{"formula": "Na4CdAs2(11-20)", "sg": "R-3m", "case": "12.8 Å thick", "xc": "PET-MAD-S 1.6 (machine-learned potential)", "surface energy [J/m²]": 0.41}
{"formula": "Sr3Cu2In4(110)", "sg": "C2/m", "case": "12.9 Å thick", "xc": "AM05", "remark": "doubtful: it includes the strain energy of another functional's geometry", "surface energy [J/m²]": 0.84}